compound, symmetry, case, theory, remark, result
monolayer WS2 on a polar monolayer of α-In2Se3-type Al2Se3, -, "2×2 on √3×√3 cells, rotated by 30°, the polar layer strained to fit, the polar layer's dipole away from WS2, which lies on its sixfold side", rev-vdW-DF2, not checked against measurements, "energy of the WS₂ valence-band top with respect to the polar layer's valence-band top 0.491 eV; valence band maximum of WS₂ relative to the vacuum level below the polar layer -4.087 eV; conduction band discontinuity, Ec(WS₂) − Ec(polar layer) 0.926 eV; WS₂ conduction band edge position versus the vacuum level outside the polar layer's bottom surface -2.198 eV"
amorphous SiN:H network in which H makes up 20% of the atoms (Si₄₄N₆₂H₂₆ cell), -, "reaction Si-N + HF → Si-F + H-N of one molecule with one Si-N bond, at one 1.86 Å bond picked for a low product, with the attacked Si bonded to 4 N, and the leaving N to 3 Si at angles of 120° and 128° to the bond, in the product", r2SCAN+rVV10, the glass is a bond-switching model, "interatomic distance from the attacked Si center to the leaving-group N 3.06 angstrom; distance between the attacked Si and the F of the molecule 1.61 angstrom; F–H distance (F from the molecule, H the transferred atom) 1.99 angstrom; distance d(N–H) between the leaving and transferred atoms 1.02 angstrom"
third transition state in the aqueous cleavage of the Si-Ge bond of Si(OSiH3)3-GeH3 (a cluster model of SiGe under its native oxide) by water, -, "3 further explicit waters, in pure water, associative path; at this point: H transfer", B3LYP-D4/C-PCM, -, Si(central)–Ge(leaving) bond length 4.367 angstrom; magnitude of the imaginary wavenumber 758 cm⁻¹
one H2O molecule on free-standing monolayer h-BN with a ten-atom hole (two fused rings) whose 8 rim atoms each carry one H, -, "the relaxed defect's two sides differ, and one is called the upper", RPBE-D3(0) on r2SCAN+rVV10 geometries, "r2SCAN+rVV10 missed its lab check on the few such cases measured; the molecule can also react with the sheet; partly strain, at r2SCAN+rVV10's lattice constant", barrier to pass through the sheet from its physisorption well on the upper side 0.062 eV
gas-phase dissociation Si(NMe2)3(OEt)⁺ → Si(NMe2)2(OEt) + NMe2⁺, -, -, ωB97M-V//ωB97X-D3(BJ), "not checked against measurements; a ground state's spin is unsure; the ion is taken intact, though it has a lower isomer", energy of dissociation at 0 K 5.95 eV
hydroxylated (0001) surface of α-Al₂O₃ with a bridging OH density of 15.3 nm⁻², -, "surface O atom (bonded to H and 2 Al, and to Ru of the adsorbate; donating 2 H bonds to O; level with the adsorbate-free surface's top heavy atom; one of 2 alike) beside the adsorbed product of the step O-H* + Ru(EtCp)2 → O-Ru(EtCp)* + EtCpH, surface concentration Γ = 0.73 nm⁻²", PBEsol ΔSCF on r2SCAN+rVV10 geometries, "its lab check passed, but had no case like this; the product may have lower forms", O 1s core-electron binding energy (CEBE) from the adsorbate-free substrate's vacuum level on a scale anchored to one measured line 535.62 eV; ΔBE(O 1s) vs. the substrate peak 1.28 eV
the aqueous cleavage of the Ge-Ge bond of Ge(GeH3)(OH)2-GeH3 (a cluster model of germanium) by HF, -, "3 further explicit waters, etchant at 1 mol/L, an alternative to the lowest path found, direct path with no adduct", r2SCAN-D4/SMD//B3LYP-D4, this method missed its lab check; ωB97M-V's barriers for Ge and SiGe are far above those from measured etch rates, maximum Gibbs energy rise from the reactants or any minimum to a later transition state at 25 °C 127.8 kJ/mol
gaseous Co(EtCp)2, -, name: bis(ethylcyclopentadienyl)cobalt, binary-encounter-Bethe (BEB) theory on Hartree-Fock orbitals with an ωB97M-V threshold, not checked against measurements; its ionization threshold is unsure; Hartree-Fock's electronic state may differ from DFT's, maximum of the total ionization cross section σ_ion(E) for electron collisions 33.4 Å²; electron kinetic energy at the ionisation cross-section peak (E_peak) 80 eV
SiCl2SiCl3 adsorbed on Si-terminated tetragonal MoSi2(112) precovered with 9.7 O per nm², -, 1.24 nm² cell, rev-vdW-DF2, this method missed its lab check on clean surfaces; the surface itself rearranges; the layer rearranges into a lower form than its reference; the layer has a lower arrangement that the search missed; the search may have missed a lower arrangement of the layer; may include a further rebuilding of the surface, "formation energy (gas-phase references: HCl, SiH₄, H₂) -5.16 eV; adsorption energy relative to that on the clean surface (positive = destabilized) 0.18 eV"
gas-phase reaction In(CH2SiMe3)Cl2 → InCl2 + CH2SiMe3, -, -, ωB97M-V//PBE0-D3(BJ), not checked against measurements, ΔH_diss(298 K) of the bond 273.6 kJ/mol; G(products) − G(reactants) at 298 K and 1 bar 217 kJ/mol; G(products) − G(reactants) at 500 K and 1 bar 176 kJ/mol; G(products) − G(reactants) at 700 K and 1 bar 135 kJ/mol
gas-phase dissociative electron attachment e⁻ + MoO2(acac)2 → MoO2(acac) + acac⁻, -, acac: acetylacetonato, ωB97M-V//ωB97X-D3(BJ), not checked against measurements, thermodynamic threshold energy at 0 K 0.34 eV
gas-phase reaction Te(OEt)2 → TeH(OEt) + MeCHO, -, -, CCSD(T)//PBE0-D3(BJ), not checked against measurements, Δ‡H at 298 K (one step) 187.4 kJ/mol
dissociation of adsorbed HCN into adsorbed CN and H on Rh(111), -, -, RPBE//rev-vdW-DF2, -, Ea from the adsorbed reactant 0.86 eV; ETS − E(gas-phase reactant) 0.07 eV
a free-standing (001) film of 6 cation layers cut from tetragonal (P42/nmc) HfO2, -, "indexed on a 3.6 × 3.6 × 5.2 Å cell, with 1 × (O replaced by 2 Cl) on each face per 25 Å² cell", LDA on r2SCAN+rVV10 geometries, not checked against measurements, parent bulk phase energy with the monoclinic (P21/c) bulk set to zero 114.6 meV per cation
cristobalite-like GeSe₂, I4̄2d, "P at the Se position (P_Se), chemical potentials referenced to the elemental phases", r2SCAN+rVV10 with HSE06 band edges, not checked against measurements, E_form (EF at midgap) 1.44 eV; equilibrium charge state for a mid-gap Fermi level -1 e
"N-adsorbed Ni(100) (θ = 4.2 N/nm², initially adsorbate-free surface)", -, 0.96 nm^2 surface supercell, r2SCAN+rVV10, its electronic state is in doubt; this method missed its lab check on level shifts, "electronic work function 5.27 eV; work-function difference, modified minus unmodified surface 0.22 eV"